Computed values

[B3LYP-D4/C-PCM] the fourth transition state in the aqueous cleavage of the Si-O bond of SiF3-OSiH3 (a cluster model of SiO2) by HF2⁻, 3 further explicit waters, etchant at 1 mol/L, associative path; at this point: Si-O breaks: Si-O distance (bond to the leaving group) = 3.044 Å, magnitude of the imaginary frequency = 59 cm-1
[r2SCAN on HSE06 geometries] InGaZnO4 (P2/m), Al on Ga's site next to N on O's site, Ga and Zn ordered in rows, charge +2, spin 1/2, on the O site with 2 Ga and 2 Zn at a mean 1.99 Å, about Cs symmetry, nucleus: O with 2 Ga at 1.86 to 1.93 Å and 1 Zn at 2.06 Å, 3.09 Å from the atom with the most spin, mean of 2 alike (remark: in a test radical the isotropic part was over 25% off the all-electron value): isotropic ¹⁷O hyperfine coupling a = -4.89 MHz, axial ¹⁷O hyperfine coupling b (A∥ = a + 2b) = -2.38 MHz
[rev-vdW-DF2] Langmuir–Hinshelwood step acac(a) + CH3OH(a) → Hacac(a) + CH3O(a) over Ru(10-11), Hacac: acetylacetone (enol), acac: acetylacetonate (remark: this method missed its lab check): activation barrier from the separately adsorbed reactants = 0.49 eV
[RPBE//r2SCAN+rVV10] fluorinated β-Ga2O3 (010) surface with an F coverage of 11.6 nm⁻², ligand transfer F* + Ga(CH3)3 → CH3* + GaF(CH3)2, which hands CH3 to a top Ga atom (originally bonded to 3 F and 2 O), 1.37 nm² supercell (remark: not checked against measurements; a ligand has nearly transferred in the adsorbed state; the surface is metastable, as it has a lower form): adsorption energy before reaction (negative if bound) = 0.08 eV
[RPBE//rev-vdW-DF2] the reaction Ti(NH)Cl2* → Ti(NH)Cl* + Cl* on N/Ti-terminated TiN(100): activation barrier from the adsorbed reactant = 1.19 eV
[r2SCAN-D4/SMD//B3LYP-D4 with no outer waters and a literature proton hydration energy] aqueous half-reaction [Cu(CN)(H2O)4]⁺ + e⁻ ⇌ [Cu(CN)(H2O)3] + H2O, ligand, in any protonation state: cyanide (remark: the same calculation in ωB97M-V/SMD missed its lab check; the method's mean absolute error on like measurements is 0.26 V): standard reduction potential vs SHE = 0.69 V
[transition-state theory on PBEsol] single Rh adatom at a B-type step on Rh(111) with Sn in every other edge site (remark: the same calculation in r2SCAN+rVV10 missed its lab check on barriers; the adatom is metastable, as it's lower once it enters or rearranges the surface; the added element's arrangement is assumed; the prefactor is assumed, and may be tenfold off): rate per path of descending the step by exchange (25 °C) = 1.1e+10 s⁻¹, rate per path of descending the step by exchange (100 °C) = 3.1e+10 s⁻¹, rate per path of descending the step by exchange (250 °C) = 1e+11 s⁻¹
[HSE06 on r2SCAN geometries] a-InZnO (In:Zn = 1:3), Zn atom (bonded to 4 O; 2.77 Å from the defect) at an O vacancy holding two H (charge 0; as two H on metals; the missing O was bonded to 2 In and 2 Zn; nearest metals Zn at 1.9 Å, Zn at 2.3 Å, In at 2.4 Å, In at 2.6 Å and Zn at 2.7 Å) (remark: such values missed their lab check; a learned potential made the glass; includes a lasting rearrangement of the glass): quadrupole coupling C_Q of ⁶⁷Zn = 21.1 MHz